Relaxed structures from a DFT study of an Al vacancy near the interface of pseudomorphic Al0.25Ga0.75N on GaN(0001)

They can include metastable forms and reference structures, such as a clean host or a free molecule. Learned potentials proposed many of the starting structures, and made any amorphous part.

A periodic cell (Al19Ga140N160, charge +1), relaxed in r2SCAN:
319
Lattice="12.7344 0 0 0 11.0283 0 0 0 25.7721" pbc="T T T"
N 3.186 1.861 0.638
N 6.365 1.903 0.618
N 9.544 1.861 0.638
N 12.732 1.862 0.7
N 1.59 4.617 0.705
N 4.787 4.623 0.663
N 7.943 4.623 0.662
N 11.14 4.617 0.705
N 3.18 7.384 0.716
N 6.365 7.391 0.676
N 9.55 7.384 0.715
N 12.732 7.375 0.666
N 1.591 10.133 0.705
N 4.774 10.148 0.689
N 7.957 10.148 0.689
N 11.14 10.133 0.705
Ga 1.597 0.947 1.33
Ga 11.133 0.947 1.33
Ga 4.778 0.963 1.308
Ga 7.952 0.963 1.307
Ga 3.188 3.693 1.317
Ga 6.365 3.71 1.334
Ga 9.541 3.693 1.317
Ga 12.732 3.697 1.347
Ga 1.584 6.46 1.342
Ga 4.779 6.466 1.333
Ga 7.951 6.466 1.332
Ga 11.146 6.46 1.342
Ga 3.184 9.225 1.348
Ga 6.365 9.226 1.335
Ga 9.546 9.225 1.348
Ga 12.732 9.208 1.339
N 1.594 0.941 3.283
N 4.779 0.946 3.264
N 7.951 0.946 3.264
N 11.136 0.941 3.283
N 3.186 3.695 3.272
N 6.365 3.697 3.278
N 9.543 3.695 3.271
N 12.732 3.695 3.294
N 1.588 6.453 3.292
N 4.775 6.451 3.283
N 7.955 6.451 3.282
N 11.142 6.453 3.292
N 3.185 9.213 3.295
N 6.365 9.212 3.285
N 9.545 9.213 3.294
N 12.732 9.208 3.291
Ga 3.186 1.858 3.924
Ga 6.365 1.86 3.926
Ga 9.544 1.859 3.923
Ga 12.732 1.855 3.928
Ga 1.593 4.612 3.927
Ga 4.773 4.614 3.928
Ga 7.957 4.614 3.927
Ga 11.137 4.612 3.927
Ga 3.183 7.372 3.93
Ga 6.365 7.372 3.929
Ga 9.548 7.371 3.929
Ga 12.732 7.371 3.938
Ga 1.59 10.13 3.931
Ga 4.776 10.136 3.926
Ga 7.955 10.136 3.925
Ga 11.141 10.13 3.93
N 3.184 1.85 5.878
N 9.547 1.85 5.878
N 12.733 1.848 5.882
N 6.365 1.851 5.878
N 1.592 4.605 5.882
N 4.774 4.606 5.88
N 7.957 4.606 5.88
N 11.139 4.605 5.881
N 3.183 7.364 5.883
N 6.366 7.365 5.881
N 9.548 7.364 5.883
N 12.733 7.363 5.889
N 1.59 10.121 5.884
N 4.774 10.124 5.88
N 7.957 10.124 5.88
N 11.141 10.121 5.884
Ga 1.591 0.93 6.523
Ga 4.774 0.931 6.524
Ga 7.957 0.931 6.524
Ga 11.14 0.93 6.523
Ga 3.183 3.686 6.524
Ga 6.365 3.687 6.525
Ga 9.548 3.686 6.524
Ga 12.732 3.686 6.523
Ga 1.591 6.442 6.525
Ga 4.774 6.444 6.524
Ga 7.957 6.444 6.524
Ga 11.139 6.442 6.525
Ga 3.183 9.202 6.524
Ga 6.365 9.203 6.522
Ga 9.548 9.202 6.524
Ga 12.732 9.201 6.526
N 1.591 0.922 8.479
N 4.774 0.922 8.479
N 7.957 0.922 8.479
N 11.14 0.922 8.479
N 3.182 3.679 8.479
N 6.365 3.679 8.481
N 9.549 3.679 8.479
N 12.733 3.679 8.482
N 1.591 6.435 8.48
N 4.774 6.435 8.479
N 7.957 6.435 8.479
N 11.14 6.435 8.48
N 3.183 9.193 8.482
N 6.365 9.193 8.478
N 9.548 9.193 8.482
N 12.733 9.193 8.481
Ga 3.182 1.84 9.118
Ga 6.366 1.839 9.12
Ga 9.549 1.84 9.118
Ga 12.733 1.839 9.119
Ga 1.592 4.597 9.12
Ga 4.773 4.597 9.12
Ga 7.959 4.597 9.12
Ga 11.14 4.597 9.12
Ga 3.183 7.352 9.119
Ga 6.366 7.354 9.117
Ga 9.549 7.352 9.119
Ga 12.733 7.353 9.117
Ga 1.59 10.112 9.119
Ga 4.775 10.112 9.119
Ga 7.956 10.112 9.119
Ga 11.142 10.112 9.119
N -0.001 1.83 11.079
N 3.182 1.833 11.074
N 6.366 1.829 11.079
N 9.55 1.833 11.073
N 1.593 4.589 11.08
N 4.772 4.589 11.079
N 7.96 4.589 11.079
N 11.139 4.589 11.08
N -0.001 7.345 11.074
N 3.183 7.342 11.079
N 6.366 7.344 11.073
N 9.549 7.342 11.079
N 1.589 10.105 11.078
N 4.777 10.104 11.078
N 7.955 10.104 11.078
N 11.143 10.105 11.078
Ga 1.592 0.914 11.717
Ga 4.771 0.913 11.716
Ga 7.96 0.913 11.715
Ga 11.139 0.914 11.717
Ga 3.183 3.668 11.72
Ga 6.366 3.669 11.706
Ga 9.548 3.668 11.72
Ga 12.733 3.67 11.709
Ga 1.589 6.426 11.718
Ga 4.776 6.425 11.718
Ga 7.955 6.425 11.718
Ga 11.142 6.426 11.718
Ga 3.182 9.182 11.704
Ga 6.366 9.179 11.716
Ga 9.55 9.182 11.704
Ga 12.733 9.181 11.715
N 1.623 0.925 13.683
N 4.741 0.922 13.681
N 7.99 0.922 13.681
N 11.109 0.925 13.683
N 3.185 3.627 13.687
N 9.547 3.627 13.686
N -0.001 3.664 13.662
N 6.366 3.659 13.659
N 1.561 6.435 13.684
N 4.806 6.431 13.685
N 7.925 6.431 13.685
N 11.171 6.435 13.684
N 6.366 9.135 13.682
N 12.733 9.14 13.679
N 3.182 9.172 13.656
N 9.55 9.172 13.656
Ga -0.001 1.825 14.296
Al 3.184 1.825 14.287
Ga 6.366 1.82 14.289
Al 9.549 1.825 14.287
Ga 1.593 4.579 14.301
Ga 4.779 4.576 14.304
Ga 7.953 4.576 14.304
Ga 11.139 4.579 14.3
Al -0.001 7.336 14.281
Ga 3.185 7.333 14.296
Al 6.366 7.331 14.287
Ga 9.547 7.333 14.295
Ga 1.591 10.094 14.29
Ga 4.773 10.092 14.288
Ga 7.959 10.092 14.288
Ga 11.141 10.094 14.29
N 3.187 1.824 16.191
N 9.545 1.824 16.191
N -0.001 7.331 16.18
N 6.366 7.32 16.189
N 4.742 10.066 16.25
N 7.99 10.067 16.25
N 6.366 1.842 16.251
N -0.001 1.856 16.26
N 4.819 4.545 16.275
N 7.914 4.545 16.275
N 1.567 4.553 16.268
N 11.166 4.554 16.268
N 3.19 7.357 16.261
N 9.543 7.357 16.26
N 1.623 10.072 16.253
N 11.109 10.072 16.252
Ga 4.773 0.895 16.848
Ga 7.959 0.895 16.849
Ga -0.001 9.164 16.849
Al 3.182 9.163 16.844
Ga 6.366 9.157 16.841
Al 9.55 9.163 16.843
Ga 1.598 0.903 16.853
Ga 11.134 0.903 16.852
Al 6.366 3.623 16.875
Al -0.001 3.657 16.859
Ga 3.194 3.654 16.873
Ga 9.539 3.654 16.873
Ga 1.585 6.416 16.857
Ga 4.784 6.402 16.871
Ga 7.949 6.402 16.87
Ga 11.147 6.416 16.857
N 3.178 9.15 18.738
N 9.553 9.152 18.737
N 1.63 0.924 18.817
N 4.74 0.894 18.813
N 7.992 0.894 18.813
N 11.102 0.925 18.817
N 6.366 3.564 18.799
N -0.001 3.663 18.759
N 1.558 6.429 18.819
N 4.818 6.396 18.849
N 7.914 6.397 18.849
N 11.174 6.43 18.819
N 6.366 9.118 18.797
N 12.733 9.134 18.81
N 3.217 3.631 18.856
N 9.516 3.631 18.856
Ga -0.001 1.827 19.412
Al 3.195 1.817 19.407
Al 9.537 1.817 19.408
Ga 1.597 4.575 19.423
Ga 11.135 4.575 19.423
Al -0.001 7.334 19.414
Ga 3.185 7.324 19.417
Al 6.366 7.332 19.419
Ga 9.547 7.325 19.417
Ga 1.598 10.085 19.405
Ga 4.763 10.058 19.396
Ga 7.968 10.058 19.396
Ga 11.134 10.086 19.405
Ga 6.366 1.729 19.512
Ga 4.846 4.538 19.466
Ga 7.886 4.538 19.465
N 3.25 1.833 21.295
N 9.482 1.833 21.295
N 0 7.336 21.306
N 6.366 7.387 21.301
N 12.733 1.869 21.37
N 1.613 4.556 21.386
N 11.119 4.556 21.386
N 3.197 7.363 21.378
N 9.535 7.364 21.377
N 1.627 10.084 21.363
N 4.734 10.057 21.35
N 7.997 10.057 21.35
N 11.104 10.085 21.363
N 5.067 4.573 21.515
N 7.665 4.572 21.513
Ga 4.87 0.899 21.888
Ga 7.862 0.899 21.888
Ga 1.617 0.918 21.966
Ga 11.115 0.919 21.966
Ga 3.258 3.636 22.001
Ga 9.474 3.636 22
Al 12.733 3.67 21.974
N 6.365 3.875 22.048
Ga 1.592 6.428 21.984
Ga 11.141 6.429 21.983
Ga 4.823 6.49 22.014
Ga 7.909 6.489 22.013
Al 3.179 9.183 21.972
Ga 6.366 9.198 21.968
Al 9.552 9.183 21.972
Ga 12.733 9.18 21.971
N 6.365 3.831 23.607
N 1.632 0.965 23.915
N 4.761 0.985 23.853
N 7.97 0.985 23.852
N 11.099 0.965 23.915
N 3.196 3.666 23.929
N 9.534 3.666 23.928
N 12.733 3.698 23.86
N 1.558 6.476 23.933
N 4.808 6.524 23.948
N 7.923 6.524 23.948
N 11.173 6.476 23.933
N 3.183 9.225 23.86
N 6.365 9.191 23.919
N 9.549 9.225 23.86
N 12.732 9.171 23.925
Ga 6.365 1.907 24.421
Al 3.193 1.861 24.517
Al 9.538 1.861 24.516
Ga 12.733 1.863 24.525
Ga 1.583 4.617 24.532
Ga 11.148 4.617 24.532
Ga 4.764 4.669 24.489
Ga 7.967 4.669 24.488
Ga 3.169 7.401 24.546
Ga 9.562 7.401 24.545
Al 12.733 7.375 24.544
Ga 1.592 10.133 24.53
Ga 4.775 10.147 24.512
Ga 7.956 10.147 24.513
Ga 11.139 10.133 24.53
Al 6.365 7.41 24.566

A periodic cell (Al19Ga140N160, charge +1), relaxed in r2SCAN:
319
Lattice="12.7344 0 0 0 11.0283 0 0 0 25.7721" pbc="T T T"
N 0 1.84 0.713
N 3.182 1.839 0.675
N 6.364 1.848 0.728
N 9.55 1.84 0.669
N 1.594 4.593 0.719
N 4.783 4.592 0.726
N 7.951 4.595 0.728
N 11.142 4.594 0.71
N 0.001 7.351 0.668
N 3.188 7.351 0.719
N 6.365 7.356 0.674
N 9.548 7.355 0.712
N 1.595 10.107 0.714
N 4.773 10.112 0.714
N 7.957 10.115 0.711
N 11.141 10.109 0.713
Ga 1.593 0.92 1.348
Ga 7.967 0.925 1.347
Ga 11.135 0.922 1.344
Ga 9.553 3.668 1.346
Ga 11.145 6.437 1.344
Ga 6.367 9.191 1.349
Ga 12.732 9.184 1.345
Ga 4.768 0.922 1.352
Ga 3.185 3.669 1.353
Ga 6.37 3.676 1.387
Ga 12.73 3.675 1.356
Ga 1.584 6.437 1.352
Ga 4.784 6.437 1.354
Ga 7.954 6.441 1.351
Ga 3.184 9.192 1.359
Ga 9.549 9.194 1.353
N 1.593 0.92 3.297
N 4.773 0.921 3.3
N 7.96 0.922 3.297
N 11.14 0.922 3.295
N 0 3.677 3.301
N 3.184 3.675 3.3
N 6.367 3.677 3.323
N 9.55 3.676 3.297
N 1.59 6.435 3.298
N 4.777 6.434 3.3
N 7.957 6.436 3.299
N 11.144 6.435 3.294
N 0 9.189 3.295
N 3.184 9.19 3.304
N 6.366 9.19 3.297
N 9.55 9.192 3.3
Ga -0.001 1.838 3.938
Ga 3.182 1.838 3.945
Ga 6.367 1.835 3.946
Ga 9.551 1.839 3.942
Ga 1.591 4.596 3.94
Ga 4.773 4.597 3.948
Ga 7.963 4.598 3.945
Ga 11.142 4.597 3.938
Ga 3.183 7.352 3.941
Ga 6.368 7.354 3.945
Ga 9.552 7.354 3.938
Ga 12.733 7.354 3.941
Ga 1.59 10.11 3.939
Ga 4.776 10.11 3.941
Ga 7.959 10.111 3.938
Ga 11.143 10.111 3.936
N 0 1.839 5.889
N 3.183 1.839 5.894
N 6.367 1.838 5.895
N 9.551 1.839 5.891
N 1.592 4.596 5.891
N 4.774 4.597 5.896
N 7.96 4.597 5.894
N 11.143 4.596 5.889
N 0 7.353 5.891
N 3.184 7.353 5.891
N 6.367 7.353 5.893
N 9.551 7.353 5.889
N 1.592 10.11 5.889
N 4.775 10.11 5.891
N 7.959 10.11 5.889
N 11.143 10.11 5.887
Ga 1.591 0.919 6.529
Ga 4.775 0.919 6.532
Ga 7.96 0.919 6.53
Ga 11.143 0.919 6.527
Ga 0 3.677 6.529
Ga 3.182 3.677 6.532
Ga 6.367 3.677 6.531
Ga 9.552 3.677 6.53
Ga 1.592 6.434 6.53
Ga 4.775 6.435 6.532
Ga 7.96 6.435 6.53
Ga 11.142 6.434 6.528
Ga -0.001 9.191 6.528
Ga 3.183 9.191 6.53
Ga 6.367 9.192 6.53
Ga 9.551 9.191 6.527
N 1.591 0.92 8.481
N 4.775 0.92 8.483
N 7.959 0.92 8.481
N 11.143 0.919 8.479
N 0 3.677 8.483
N 3.183 3.677 8.484
N 6.367 3.677 8.486
N 9.551 3.677 8.481
N 1.592 6.434 8.482
N 4.775 6.434 8.484
N 7.959 6.435 8.482
N 11.143 6.434 8.48
N 0 9.191 8.48
N 3.183 9.191 8.484
N 6.367 9.191 8.481
N 9.551 9.191 8.482
Ga 0 1.838 9.117
Ga 3.183 1.839 9.117
Ga 6.367 1.838 9.118
Ga 9.552 1.839 9.114
Ga 1.593 4.597 9.12
Ga 4.774 4.597 9.12
Ga 7.961 4.597 9.118
Ga 11.142 4.597 9.117
Ga 0 7.354 9.116
Ga 3.183 7.352 9.12
Ga 6.367 7.353 9.117
Ga 9.552 7.352 9.117
Ga 1.59 10.111 9.118
Ga 4.776 10.11 9.118
Ga 7.959 10.11 9.117
Ga 11.144 10.111 9.117
N 0 1.837 11.073
N 3.183 1.84 11.071
N 6.367 1.836 11.074
N 9.552 1.839 11.066
N 1.594 4.598 11.076
N 4.773 4.598 11.077
N 7.962 4.598 11.074
N 11.142 4.598 11.072
N 0.001 7.354 11.068
N 3.184 7.35 11.076
N 6.367 7.353 11.069
N 9.552 7.351 11.072
N 1.589 10.111 11.074
N 4.777 10.111 11.073
N 7.958 10.111 11.071
N 11.146 10.111 11.072
Ga 1.592 0.92 11.709
Ga 4.774 0.92 11.707
Ga 7.963 0.92 11.705
Ga 11.142 0.92 11.708
Ga -0.001 3.676 11.698
Ga 3.183 3.675 11.71
Ga 6.368 3.677 11.697
Ga 9.553 3.675 11.706
Ga 1.589 6.436 11.71
Ga 4.777 6.435 11.71
Ga 7.959 6.436 11.707
Ga 11.145 6.435 11.709
Ga -0.001 9.189 11.71
Ga 3.183 9.192 11.698
Ga 6.368 9.191 11.707
Ga 9.552 9.191 11.697
N 0 3.676 13.647
N 6.368 3.677 13.649
N 3.182 9.191 13.648
N 9.552 9.192 13.645
N 1.621 0.937 13.671
N 4.743 0.936 13.668
N 7.993 0.937 13.665
N 11.113 0.937 13.669
N 3.184 3.642 13.677
N 9.554 3.641 13.666
N 1.56 6.452 13.673
N 4.806 6.452 13.677
N 7.93 6.455 13.667
N 11.175 6.452 13.67
N 0 9.155 13.672
N 6.368 9.157 13.668
Al 3.182 1.834 14.264
Ga 6.37 1.833 14.272
Al 9.553 1.839 14.266
Ga 12.733 1.839 14.283
Ga 1.587 4.597 14.279
Ga 4.778 4.595 14.279
Ga 7.966 4.598 14.272
Ga 11.143 4.597 14.282
Ga 3.18 7.356 14.278
Al 6.372 7.357 14.264
Ga 9.554 7.356 14.281
Al 12.732 7.354 14.272
Ga 1.59 10.11 14.283
Ga 4.776 10.108 14.28
Ga 7.962 10.11 14.28
Ga 11.142 10.111 14.283
N 3.18 1.833 16.163
N 9.553 1.839 16.16
N -0.001 1.875 16.244
N 6.369 1.866 16.228
N 1.557 4.579 16.245
N 7.937 4.582 16.228
N 11.176 4.58 16.241
N 0 7.352 16.17
N 3.18 7.391 16.244
N 6.371 7.36 16.162
N 9.554 7.391 16.239
N 1.621 10.091 16.245
N 4.744 10.09 16.239
N 7.992 10.091 16.238
N 11.112 10.093 16.243
N 4.809 4.577 16.259
Ga 1.591 0.92 16.84
Ga 4.771 0.92 16.835
Ga 7.971 0.922 16.838
Ga 11.133 0.923 16.843
Ga 3.168 3.658 16.809
Al 6.394 3.663 16.803
Ga 9.555 3.669 16.838
Al 12.727 3.676 16.84
Ga 1.581 6.439 16.84
Ga 7.959 6.44 16.836
Ga 11.145 6.437 16.846
Ga 4.786 6.458 16.808
Al 3.183 9.196 16.838
Ga 6.371 9.193 16.842
Al 9.551 9.192 16.84
Ga 12.73 9.184 16.843
N 0.001 3.677 18.738
N 6.394 3.663 18.702
N 3.184 9.186 18.736
N 9.55 9.194 18.734
N 1.621 0.937 18.804
N 4.733 0.938 18.786
N 7.996 0.943 18.788
N 11.108 0.94 18.804
N 3.183 3.635 18.807
N 9.553 3.637 18.79
N 1.56 6.45 18.809
N 4.812 6.456 18.806
N 7.924 6.463 18.787
N 11.173 6.452 18.807
N 12.731 9.15 18.805
N 6.366 9.16 18.804
Ga 4.806 4.579 19.144
Al 3.184 1.822 19.392
Ga 6.369 1.837 19.418
Al 9.546 1.843 19.403
Ga 12.727 1.843 19.405
Ga 1.577 4.594 19.393
Ga 7.963 4.599 19.419
Ga 11.136 4.591 19.411
Ga 3.177 7.361 19.392
Al 6.384 7.364 19.392
Ga 9.547 7.364 19.41
Al 12.727 7.352 19.406
Ga 1.591 10.102 19.398
Ga 4.771 10.113 19.407
Ga 7.969 10.121 19.408
Ga 11.132 10.109 19.407
N 3.174 1.817 21.289
N 6.337 1.759 21.314
N 9.546 1.847 21.294
N 5.01 4.459 21.344
N 8.014 4.664 21.316
N 0.006 7.346 21.3
N 6.382 7.371 21.289
N -0.001 1.876 21.369
N 1.564 4.575 21.366
N 11.176 4.577 21.372
N 3.181 7.375 21.366
N 9.561 7.417 21.371
N 1.616 10.077 21.362
N 4.726 10.071 21.37
N 8.004 10.105 21.369
N 11.113 10.099 21.369
N 5.9 3.946 21.922
Ga 1.569 0.891 21.974
Ga 4.785 0.917 21.973
Ga 11.119 0.931 21.971
Ga 7.94 0.97 21.963
Ga 2.997 3.534 22.05
Ga 9.503 3.678 21.963
Al 12.702 3.671 21.977
Ga 1.572 6.437 21.988
Ga 7.973 6.433 21.971
Ga 11.138 6.437 21.967
Ga 4.808 6.667 22.048
Al 3.17 9.203 21.977
Ga 6.387 9.229 21.967
Al 9.553 9.206 21.975
Ga 12.72 9.178 21.973
N 1.632 0.938 23.927
N 11.098 0.947 23.929
N 4.75 0.96 23.933
N 7.967 0.979 23.93
N 3.227 3.637 23.934
N 9.511 3.642 23.93
N 0.006 3.679 23.868
N 4.832 6.412 23.933
N 7.909 6.436 23.932
N 1.56 6.45 23.934
N 11.172 6.456 23.927
N 6.365 9.148 23.925
N 3.192 9.177 23.868
N 9.538 9.2 23.871
N 12.732 9.151 23.929
Al 9.539 1.847 24.546
Ga 12.728 1.84 24.539
Ga 6.359 1.905 24.55
Ga 11.129 4.598 24.533
Ga 9.547 7.357 24.537
Al 12.726 7.354 24.547
Ga 1.594 10.1 24.541
Ga 4.78 10.112 24.541
Ga 7.953 10.128 24.535
Ga 11.133 10.112 24.537
Al 3.19 1.821 24.563
Ga 4.908 4.517 24.555
Ga 1.59 4.602 24.558
Ga 7.908 4.576 24.55
Ga 3.18 7.343 24.558
Al 6.385 7.356 24.561

A periodic cell (Al19Ga140N160, net moment 3 μB), relaxed in r2SCAN:
319
Lattice="12.7344 0 0 0 11.0283 0 0 0 25.7721" pbc="T T T"
N 3.206 1.863 0.648
N 6.398 1.895 0.616
N 0.025 1.86 0.712
N 9.581 1.855 0.674
N 1.623 4.614 0.704
N 4.823 4.611 0.66
N 7.993 4.622 0.713
N 11.179 4.615 0.726
N 0.024 7.371 0.672
N 3.2 7.38 0.729
N 6.399 7.385 0.693
N 9.581 7.379 0.731
N 1.613 10.131 0.712
N 4.797 10.137 0.704
N 7.982 10.133 0.709
N 11.165 10.127 0.718
Ga 1.624 0.944 1.334
Ga 11.165 0.938 1.344
Ga 4.806 0.961 1.297
Ga 7.977 0.954 1.309
Ga 3.222 3.692 1.315
Ga 6.398 3.699 1.332
Ga 9.586 3.685 1.343
Ga 1.608 6.455 1.344
Ga 4.806 6.455 1.323
Ga 0.023 9.204 1.343
Ga 6.387 9.218 1.345
Ga 0.035 3.692 1.354
Ga 7.982 6.467 1.353
Ga 11.175 6.457 1.351
Ga 3.206 9.22 1.352
Ga 9.571 9.219 1.357
N 1.614 0.937 3.289
N 4.799 0.944 3.263
N 7.972 0.941 3.272
N 11.16 0.935 3.297
N 0.022 3.691 3.302
N 3.208 3.693 3.274
N 6.388 3.692 3.283
N 9.571 3.69 3.294
N 1.607 6.448 3.297
N 4.795 6.446 3.281
N 7.976 6.45 3.302
N 11.163 6.45 3.303
N 0.018 9.203 3.297
N 3.202 9.209 3.301
N 6.383 9.208 3.296
N 9.566 9.209 3.306
Ga 0.02 1.851 3.933
Ga 3.207 1.855 3.92
Ga 6.384 1.855 3.924
Ga 9.565 1.851 3.929
Ga 1.616 4.609 3.929
Ga 4.795 4.61 3.925
Ga 7.978 4.609 3.931
Ga 11.162 4.609 3.935
Ga 0.019 7.367 3.941
Ga 3.203 7.366 3.926
Ga 6.381 7.369 3.932
Ga 9.569 7.369 3.938
Ga 1.608 10.126 3.932
Ga 4.793 10.134 3.924
Ga 7.973 10.132 3.928
Ga 11.161 10.124 3.936
N 0.011 1.846 5.886
N 3.196 1.847 5.877
N 6.377 1.848 5.879
N 9.559 1.845 5.883
N 1.605 4.603 5.884
N 4.787 4.603 5.879
N 7.969 4.603 5.884
N 11.153 4.603 5.888
N 0.011 7.361 5.892
N 3.195 7.36 5.882
N 6.376 7.362 5.885
N 9.561 7.361 5.891
N 1.601 10.118 5.886
N 4.785 10.122 5.88
N 7.968 10.121 5.883
N 11.153 10.117 5.889
Ga 1.603 0.928 6.521
Ga 4.785 0.929 6.521
Ga 7.967 0.928 6.524
Ga 11.151 0.927 6.524
Ga 0.011 3.684 6.525
Ga 3.195 3.683 6.521
Ga 6.377 3.684 6.523
Ga 9.56 3.683 6.524
Ga 1.603 6.44 6.524
Ga 4.784 6.441 6.522
Ga 7.967 6.441 6.524
Ga 11.151 6.441 6.528
Ga 0.009 9.199 6.527
Ga 3.194 9.199 6.52
Ga 6.375 9.201 6.52
Ga 9.559 9.2 6.526
N 1.594 0.92 8.475
N 4.778 0.92 8.475
N 7.96 0.92 8.477
N 11.143 0.92 8.478
N 0.001 3.677 8.48
N 3.186 3.677 8.475
N 6.369 3.677 8.478
N 9.552 3.677 8.477
N 1.594 6.434 8.478
N 4.777 6.433 8.476
N 7.96 6.434 8.477
N 11.143 6.434 8.48
N 0.001 9.192 8.48
N 3.186 9.191 8.477
N 6.369 9.191 8.475
N 9.551 9.191 8.482
Ga 0 1.837 9.116
Ga 3.185 1.838 9.113
Ga 6.369 1.837 9.117
Ga 9.551 1.838 9.116
Ga 1.594 4.596 9.117
Ga 4.776 4.596 9.116
Ga 7.961 4.596 9.118
Ga 11.141 4.596 9.118
Ga 0 7.352 9.116
Ga 3.185 7.351 9.116
Ga 6.368 7.353 9.114
Ga 9.551 7.351 9.12
Ga 1.592 10.11 9.115
Ga 4.778 10.109 9.115
Ga 7.958 10.11 9.119
Ga 11.143 10.111 9.12
N 3.177 1.831 11.064
N 6.362 1.828 11.071
N 9.544 1.832 11.068
N 12.725 1.829 11.071
N 1.585 4.59 11.072
N 4.767 4.59 11.071
N 7.954 4.59 11.072
N 11.131 4.59 11.073
N 3.178 7.342 11.071
N 6.361 7.345 11.066
N 9.543 7.342 11.075
N 12.725 7.345 11.069
N 1.583 10.102 11.07
N 4.772 10.101 11.069
N 7.95 10.103 11.074
N 11.137 10.104 11.075
Ga 1.584 0.912 11.708
Ga 4.768 0.91 11.707
Ga 7.955 0.911 11.715
Ga 11.132 0.913 11.716
Ga 3.175 3.667 11.709
Ga 6.36 3.668 11.701
Ga 9.542 3.667 11.716
Ga 12.723 3.669 11.701
Ga 1.582 6.428 11.71
Ga 4.771 6.427 11.713
Ga 7.949 6.427 11.716
Ga 11.134 6.426 11.718
Ga 3.176 9.183 11.7
Ga 6.36 9.179 11.715
Ga 9.543 9.181 11.707
Ga 12.726 9.181 11.714
N 6.354 3.661 13.647
N 12.711 3.662 13.648
N 3.169 9.176 13.646
N 1.604 0.921 13.664
N 4.731 0.919 13.663
N 7.979 0.92 13.674
N 11.094 0.924 13.676
N 3.165 3.627 13.668
N 9.532 3.627 13.674
N 1.544 6.441 13.668
N 4.793 6.437 13.673
N 7.912 6.436 13.676
N 11.155 6.436 13.679
N 6.354 9.135 13.674
N 12.718 9.141 13.673
N 9.536 9.172 13.655
Al 3.167 1.817 14.261
Ga 6.353 1.819 14.285
Al 9.534 1.827 14.286
Ga 12.719 1.824 14.29
Ga 1.567 4.584 14.278
Ga 4.761 4.579 14.284
Ga 7.942 4.58 14.295
Ga 11.12 4.579 14.3
Ga 3.169 7.337 14.288
Al 6.353 7.334 14.288
Ga 9.53 7.335 14.303
Al 12.715 7.339 14.278
Ga 1.577 10.095 14.288
Ga 4.762 10.091 14.289
Ga 7.944 10.092 14.295
Ga 11.125 10.095 14.294
N 3.161 1.807 16.147
N 6.348 1.844 16.235
N 9.53 1.83 16.181
N 12.714 1.856 16.247
N 4.783 4.549 16.24
N 1.521 4.565 16.23
N 6.349 7.321 16.187
N 12.706 7.335 16.172
N 3.164 7.364 16.245
N 1.603 10.071 16.244
N 4.728 10.063 16.241
N 7.969 10.065 16.248
N 7.901 4.556 16.252
N 11.135 4.556 16.262
N 9.52 7.36 16.265
N 11.088 10.073 16.25
Ga 1.58 0.904 16.849
Ga 4.748 0.898 16.844
Ga 3.143 3.641 16.803
Al 6.345 3.64 16.839
Al 12.702 3.658 16.847
Ga 1.561 6.421 16.844
Al 3.165 9.169 16.845
Ga 7.946 0.897 16.856
Ga 11.114 0.906 16.855
Ga 9.508 3.654 16.885
Ga 4.757 6.404 16.856
Ga 7.925 6.401 16.886
Ga 11.125 6.417 16.862
Ga 6.346 9.156 16.863
Al 9.528 9.167 16.854
Ga 12.714 9.167 16.852
N 3.098 3.595 18.738
N 6.345 3.615 18.726
N 12.684 3.661 18.741
N 3.161 9.165 18.733
N 9.533 9.155 18.744
N 1.6 0.917 18.807
N 4.707 0.91 18.784
N 7.989 0.899 18.796
N 11.088 0.923 18.812
N 1.529 6.438 18.8
N 4.774 6.403 18.821
N 11.149 6.43 18.821
N 6.343 9.112 18.821
N 12.714 9.135 18.809
N 9.483 3.632 18.87
N 7.889 6.396 18.868
Al 3.166 1.825 19.392
Al 9.522 1.812 19.422
Ga 12.715 1.828 19.409
Ga 4.728 4.488 19.388
Ga 1.549 4.577 19.383
Ga 11.104 4.573 19.43
Ga 3.16 7.336 19.41
Al 6.322 7.31 19.438
Ga 9.523 7.329 19.425
Al 12.71 7.337 19.413
Ga 1.582 10.088 19.408
Ga 4.746 10.089 19.414
Ga 7.945 10.077 19.419
Ga 11.115 10.087 19.41
Ga 6.347 1.791 19.455
Ga 7.842 4.531 19.491
N 6.383 1.659 21.316
N 9.552 1.814 21.311
N 3.196 1.89 21.288
N 1.533 4.587 21.345
N 6.306 7.303 21.332
N 12.714 7.348 21.305
N 12.73 1.875 21.369
N 11.128 4.558 21.393
N 3.144 7.404 21.363
N 9.537 7.356 21.386
N 8.002 10.014 21.371
N 1.615 10.107 21.369
N 4.708 10.06 21.367
N 11.106 10.077 21.37
N 7.794 4.531 21.615
Ga 4.791 0.933 21.935
Ga 7.949 0.881 21.943
Ga 3.189 3.737 21.944
Ga 1.609 0.947 21.965
Ga 11.14 0.908 21.974
Ga 9.535 3.604 22.039
Al 12.72 3.67 21.971
Ga 1.573 6.441 21.971
Ga 11.141 6.423 21.989
Ga 7.919 6.495 22.032
Ga -0.001 9.185 21.973
Al 3.166 9.198 21.975
Ga 6.34 9.183 21.965
Al 9.557 9.169 21.98
Ga 4.708 6.422 22.06
N 6.53 4.199 22.252
N 6.525 3.844 23.655
N 1.653 0.963 23.922
N 4.767 0.973 23.906
N 8.042 0.952 23.912
N 11.139 0.952 23.933
N 0.04 3.692 23.864
N 3.238 3.659 23.906
N 1.576 6.472 23.931
N 11.2 6.466 23.944
N 0.019 9.165 23.932
N 3.195 9.217 23.871
N 6.385 9.181 23.929
N 9.579 9.211 23.874
N 9.609 3.644 23.975
N 4.835 6.527 24.003
N 7.959 6.515 23.971
Ga 6.416 1.871 24.395
Ga 0.029 1.858 24.532
Al 3.217 1.856 24.521
Ga 1.625 4.616 24.525
Ga 4.817 4.651 24.47
Al 0.021 7.37 24.547
Ga 1.611 10.132 24.531
Ga 4.791 10.138 24.521
Ga 7.984 10.128 24.526
Ga 11.164 10.125 24.538
Al 9.586 1.841 24.554
Ga 11.202 4.61 24.551
Ga 8.071 4.669 24.556
Ga 3.184 7.396 24.557
Al 6.399 7.406 24.578
Ga 9.594 7.396 24.557
